Computed values

compound	symmetry	method	shear modulus (Hill average) [GPa]	Young's modulus (Hill average) [GPa]	Poisson's ratio (Hill average)	longitudinal speed of sound in a polycrystal [km/s]	transverse speed of sound in a polycrystal [km/s]	elastic Debye temperature [K]
MnFePd3Ni3	P2/m	MACE-MPA-0 (machine-learned potential)	75.08	195.9	0.305	5.306	2.813	395.4